First-principles data

fluorinated (001)-oriented m-HfO2 slab with 7.6 bridge-bonded F atoms per nm², Si atom (in C6H15O3Si; bonded to 3 O, and to O of the surface) of reacted Si(OEt)4 (split into C6H15O3Si (on Hf and O) and C2H5O (on Hf)), coverage 0.95 per nm² / PBEsol ΔSCF on r2SCAN+rVV10 geometries (remark: not checked against measurements; one of several forms of this termination; the surface is metastable, as it has a lower form; other products may be lower) / core-level Si 2p3/2 binding-energy shift (relative to Si bonded to 4 O in gaseous Si(OEt)4) 0.82 eV